## Ti₂Ni₃ (C2/m), on the lattice of Ti2Pt3
r2SCAN results
minimum optical phonon frequency ω_min at the Γ point (imaginary modes negative): 60.65 cm^-1